With r2SCAN, we obtain for Ni6AlAs in P4/mmm a net magnetization of 0.00 μB/atom.
With r2SCAN shifted to the HSE06 gap, we obtain for Mg2HgF6 in P-31m a direct optical absorption onset E_onset at 1 μm⁻¹ of 5.76 eV, a computed onset–gap separation (E_onset − E_gap) of 0.75 eV, a direct optical absorption onset E_onset at 10 μm⁻¹ of 6.40 eV, an absorption coefficient at 589 nm from direct transitions of 0.00 per μm and a photovoltaic efficiency limit of a 0.5 μm film from direct optical transitions of 0.0 %.